Computed values

Formula & Space group & System & Theory & Result & observed \\
\hline
ordered Ga$_{0.625}$Al$_{0.375}$P & #8 & - & AM05 & calculated maximum gap around the Fermi energy 1.520 eV; calculated gap between the highest occupied and lowest unoccupied levels 1.520 eV & - \\
ordered AlAs$_{0.2}$Sb$_{0.8}$ & #44 & neutral missing Sb atom (v$_\text{Sb}$) (site 1 of 2), 50-atom host supercell & HSE06 hybrid DFT & calculated maximum gap around the Fermi energy 0.402 eV; calculated gap between the highest occupied and lowest unoccupied levels 0.380 eV; net spin magnetic moment per cell 1 Bohr magnetons; maximum local spin moment 0.089 Bohr magnetons & - \\
zinc-blende ZnS & #216 & Se replacing Zn (Se$_\text{Zn}$), 1-in-27 replacement & HSE06 hybrid DFT & calculated maximum gap around the Fermi energy 2.270 eV; calculated gap between the highest occupied and lowest unoccupied levels 2.270 eV & undoped ZnS (cubic, F-43m): band gap 3.8 eV (single crystal) \\
ordered InP$_{0.125}$As$_{0.875}$ & #38 & Ga replacing In (Ga$_\text{In}$) (site 3 of 5), 1-in-16 replacement & evGW0@r2SCAN & calculated maximum gap around the Fermi energy 0.321 eV; calculated gap between the highest occupied and lowest unoccupied levels 0.321 eV & - \\